Task: estimate the DFT-LDA result for ZrGeSi4N8 (space group Pm) (remark: doubtful: it includes the strain energy of another functional's geometry).
Answer: energy of mixing ΔE_mix (reference states: GeSi2N4 and ZrSi2N4, both in space group Pm) 29.03 meV/atom